Crystal	Symmetry	System	Method	Remark	Isotropic ⁶⁹Ga hyperfine coupling a [MHz]	Axial ⁶⁹Ga hyperfine coupling b (A∥ = a + 2b) [MHz]
wurtzite GaN	P63mc	Mn on Ga's site, charge 0, spin 2, about C3v symmetry, nucleus: Ga with 4 N at 1.94 to 1.97 Å, 3.17 Å from the atom with the most spin, mean of 3 alike	HSE06	the isotropic part lacks core polarization	18.1	1.15